First-principles data

| crystal | space group | system | functional | minimum optical phonon frequency ω_min at the Γ point (imaginary modes negative) [cm⁻¹] |
|---|---|---|---|---|
| HfVN2 | Imm2 | - | PET-OMat-S (machine-learned potential) | 228.2 |
| V5HfCN5 | P3m1 | - | GFN1-xTB (tight binding) | 62.12 |
| Sn2Si3 | Cm | +2% biaxial strain in the (001) plane | PBEsol | 61.16 |
| ScSbSe2Te | R3m | - | PET-OMAD-S+D3(BJ) (machine-learned potential) | 64.81 |